Computed values

Formula	System	Functional	Remark	Result
bare TiN(100) surface	reaction MoO2(acac)2 → C10H13MoO6* + H* (by C-H scission, on the surface's metal atoms; MoO2(acac)2 = bis(acetylacetonato)dioxomolybdenum) at a full inhibitor layer of aniline (bound by aniline → C6H6N* + ½ H2; 4.5 per nm²), less one molecule per cell,, 1.78 nm² cell	optB88-vdW//r²SCAN+rVV10	not checked against measurements; other bonds change too	adsorbed-product state energy with respect to the isolated reactants -0.44 eV
amorphous HfO2 film surface with an areal OH density of 6.7/nm²	reaction CoCp2 → Co(C5H5)* + C5H5* (CoCp2 = bis(cyclopentadienyl)cobalt), 1.19 nm² cell	r²SCAN+rVV10	not checked against measurements; a structure isn't fully relaxed; its electronic state is in doubt; one patch of a glass that a learned potential made	adsorbed-product state energy with respect to the isolated reactants 0.13 eV
amorphous SiO2 film surface with an areal OH density of 4.1/nm²	reaction [C6H5O]* + Ru(tmm)(CO)3 → [C6H5O]Ru(tmm)(CO)2* + CO (Ru(tmm)(CO)3 = tricarbonyl(trimethylenemethane)ruthenium) at a full inhibitor layer of phenol (bound by phenol + OH* → C6H5O* + H2O; 4.1 per nm²), less one molecule per cell,, 1.45 nm² cell	rev-vdW-DF2//r²SCAN+rVV10	not checked against measurements; one patch of a glass that a learned potential made; the slab has a lower form	adsorbed-product state energy with respect to the isolated reactants 1.89 eV; reaction energy from the separated reactants to the separated products 2.02 eV